Simulation summary

Task: estimate the r²SCAN result for a statistically disordered mixed crystal of Cu2Cd0.25Mn0.75SiS4 (Pmn2_1, #31).
Answer: volume per atom 18.6 Å³/atom

Task: estimate the r²SCAN result for a statistically disordered mixed crystal of BaSi0.125Ge0.875O3 (P2_12_12_1, #19).
Answer: volume per atom 16.9 Å³/atom